When a C atom (in a molecule with no bond to the surface; bonded to 3 H and Si; one of 3 alike) of intact adsorbed SiMe3(NH2) on α-cristobalite SiO2(101) with 4.9 single silanols per nm² (coverage 0.61 per nm²) is calculated with PBEsol ΔSCF on r2SCAN+rVV10 geometries (remark: not checked against measurements), the core-level C 1s binding-energy shift (relative to C bonded to 3 H and Si in gaseous SiMe3(NH2)) is -0.02 eV.